| formula | space group | functional | remark | density of states N(E) averaged over approximately EF ± 0.2 eV [states/eV per atom] | mean magnitude of the group velocity on the Fermi surface [10⁵ m/s] |
|---|---|---|---|---|---|
| GaInY2 | No. 123 | hybrid DFT (HSE06) | doubtful: it relaxed to a cell whose proportions differ from the given one's by over 8% | 0.441 | 4.703 |